Computed values

crystal, system, functional, remark, share of the named motion in the band [%]
clean Ge(100)-p(2×2) with buckled dimers, "band of the rock of CH3 bonded to N (mixed with the rock of CH3 bonded to C; the lower in wavenumber of 2 such; 4 modes per cell) at the reacting site after the step Hf(NEtMe)4 → Hf(NEtMe)3* + NEtMe*, lateral cell size 1.3 nm²", r2SCAN+rVV10, the product may have lower forms, 53
hydroxylated m-HfO2(-111) (2.3 terminal OH and 2.3 μ-OH per nm²), "band of the skeletal bend at S bonded to C and three O (the lower in wavenumber of 2 such; 2 modes per cell) at the reacting site after the step OH* + MeSO3H → O3SMe* + H2O, lateral cell size 1.3 nm²", r2SCAN+rVV10, the product may have lower forms, 63